PBEsol gives tetragonal VNbGa2Pb4O12 in I4/mmm, no. 139 a calculated bandgap of 0.25 eV.

HSE06 gives a Ga_In center in orthorhombic ordered Sc0.75In0.25N in Pmmm, no. 47 (1 in 4) a calculated largest gap near EF of 1.749 eV and a calculated occupied-unoccupied gap of 1.749 eV.

LDA predicts that Ge substituting for As in Ga4As3N in P-43m (1 in 12) has a DOS within ~0.4 eV of EF of 0.175 states/eV per atom.

PET-OMat-S (machine-learned potential) predicts that tetragonal ordered GaSb0.5P0.5 in P-4m2, no. 115 has a ΔE_mix vs. F-43m GaSb and F-43m GaP of 69.26 meV per atom.

PBEsol predicts that SrMgHfTiO6 in Pmmm has a calculated bandgap of 2.10 eV.

SevenNet-0+D3(BJ) (machine-learned potential) predicts that the (110) facet of thortveitite-type Y2Si2O7 (5.4 Å film) has a surface energy γ of 1.30 J/m2.

r²SCAN+rVV10 predicts that a Mo_S⁰ center (site 2 of 4) in orthorhombic MoWNb2S8 in Pmm2, no. 25 (24-atom cell) has a mean outward displacement of first-shell atoms from the defect site of -0.024 Å and a maximum atomic displacement in the host lattice of 0.168 Å.

LDA gives tetragonal TlNi2S2 in I4/mmm, no. 139 a DOS within ~0.4 eV of EF of 0.930 states/eV per atom.

RPBE gives orthorhombic Ga2In2Te3Se in Fmm2, no. 42 (remark: doubtful: it includes the strain energy of another functional's geometry) a ΔE_mix vs. I4/mcm InGaSe2 and I4/mcm InGaTe2 of 5.774 meV per atom.

r2SCAN predicts that a two-dimensional crystal of monoclinic ordered MoSe1.25S0.75 in Cm, no. 8 (2 layers) (remark: doubtful) has an ionisation energy of 5.25 eV.

revPBE+D3(BJ) gives Ga substituting for Sn in Sn4GeC3 in P-43m (25% Ga) a calculated occupied-unoccupied gap of 0.000 eV.

PBEsol gives Zr substituting for La in KLaO2 in R-3m (14.3% Zr) a lattice parameter a of 3.621 Å, a c lattice constant of 18.48 Å, an average distance from the dopant site to its 6 nearest neighbors of 2.162 Å and a relative change in mean atomic volume of -3.816 %.

MACE-MPA-0 (machine-learned potential) gives a Vac_Ni⁰ center in cubic Ni3Zr3Sb4 in I-43d, no. 220 (40-atom cell, from the pure elements) a ΔEf of 1.14 eV.

PBEsol predicts that trigonal ordered Si0.5Sn0.5 in P3m1, no. 156 has a DOS within ~0.4 eV of EF of 0.175 states/eV per atom.

vdW-DF-C09 predicts that orthorhombic ordered Hf0.5Zr0.5Si2 in Pmma, no. 51 (remark: doubtful: it includes the strain energy of another functional's geometry) has a formation energy of -0.70 eV/atom.

RPBE gives the (001) facet of monoclinic HfO2 in P21/c, no. 14 (5.2 Å film) an ionisation energy of 6.77 eV.

PBE+D3(BJ) gives the (100) surface of Ga3N2As in I-4m2 (3.5 Å film) (remark: doubtful) a vacuum work function of 3.83 eV.

PBEsol gives a Pd_Co center in cubic CoVSi in F-43m, no. 216 (12.5% Pd) (remark: doubtful) a total magnetic moment per cell of 0.256 μB and a largest atomic spin magnetic moment of 0.035 μB.

RPBE predicts that a film, in (001) orientation, of Fe (about 7 Å thick) has a vacuum work function of 3.70 eV.

PBEsol predicts that the (10-10) facet of trigonal GaLiS2 in P-3m1, no. 164 (15.3 Å film) has an electron affinity (EA) of 4.95 eV.

PBEsol gives tetragonal Al2NiCo in P4/mmm, no. 123 (remark: doubtful) an average Fermi velocity of 3.531 10⁵ m/s.

PBE predicts that a Hg_Ga center in tetragonal GaInCu2Se4 in I-4, no. 82 (1 in 4) has a substitution energy E_sub of 1.23 eV.

MACE-MPA-0 (machine-learned potential) predicts that tetragonal Rb5CsO2Br2 in I4/mmm, no. 139 has a B0 of 19 GPa.

PBEsol gives orthorhombic Al2Ga3AsSb4 in Imm2, no. 44 a B0 of 55 GPa.

PBE+D3(BJ) gives Sb4S3Se3 in Pm a lattice parameter a of 11.14 Å, a lattice constant b of 3.915 Å and a c lattice constant of 11.39 Å.

MS2 gives the (11-20) facet of rhombohedral ordered AlP0.2As0.8 in R3m, no. 160 (6.0 Å film) an electron affinity (EA) of 5.04 eV.

r²SCAN+rVV10 predicts that a sheet of Sn2S3Se in Pmc21 (1 layer) (remark: doubtful: it includes the strain energy of another functional's geometry) has a formation energy of -0.49 eV/atom.

AM05 predicts that the (100) facet of orthorhombic PdNiSi2 in Pmn21, no. 31 (6.8 Å film) (remark: doubtful: it includes the strain energy of another functional's geometry) has a surface energy γ of 1.90 J/m2.

HSE06 predicts that a P_Te center in trigonal MoWSe3Te in P3m1, no. 156 (1 in 4) has a calculated largest gap near EF of 0.782 eV and a calculated occupied-unoccupied gap of 0.000 eV.

PBE+D3(BJ) predicts that rhombohedral Sb2STe2 in R3m, no. 160 has a volume of 28.4 Å3/atom.

r2SCAN predicts that cubic Ge5C3 in P-43m, no. 215 has an isotropic shear modulus μ (Hill approximation) of 108.1 GPa, a Hill-averaged Young's modulus of 256.9 GPa, a highest phonon frequency at q = 0 for the cell used in the calculation of 613.0 cm^-1, a mixing energy relative to C and Ge in the Fd-3m structure of 571.8 meV per atom, a Poisson's ratio (Voigt–Reuss–Hill average) of 0.189 and an empirical-model Hv of 16.32 GPa.

r²SCAN+rVV10 predicts that a two-dimensional crystal of orthorhombic ordered W0.5Mo0.5Te2 in Pmn21, no. 31 (2 layers) has a vacuum work function of 4.70 eV.